First-principles data

r2SCAN on HSE06 geometries run on wurtzite gallium nitride, Ta substitutional on Ga, charge +1, spin 1/2, about Cs symmetry, nucleus: Ga with 4 N at 1.92 to 1.96 Å, 3.27 Å from the atom with the most spin, mean of 2 alike finished: quadrupole coupling eQVzz/h of ⁶⁹Ga = 11.5 MHz, net spin on the atom (in its Voronoi cell) = 0.016 electrons
HSE06 run on β-Ga2O3 (space group C2/m), Bi on Ga's site, charge +1, spin 1/2, on the Ga site with 6 O at a mean 2.00 Å, about Cs symmetry, nucleus: Ga with 4 O at 1.81 to 1.85 Å, 3.44 Å from the atom with the most spin, mean of 2 alike finished: quadrupole coupling eQVzz/h of ⁶⁹Ga = -25.7 MHz, field-gradient asymmetry η = 0.77, net spin on the atom (in its Voronoi cell) = 0.004 electrons, net s spin on the atom (in its PAW sphere) = 0.001 electrons, net p spin on the atom (in its PAW sphere) = 0.001 electrons, net d spin on the atom (in its PAW sphere) = 0.002 electrons